We ran DFT-HSE06 on Ba2C (space group P4/nmm) and found that its cell volume per atom is 48.6 A^3/atom.

When magnesium germanium phosphide (space group I-42d, #122) ((100) plane strained biaxially by +1%) is calculated with r2SCAN+D3(BJ)-ATM, the cell volume per atom is 22.0 A^3/atom.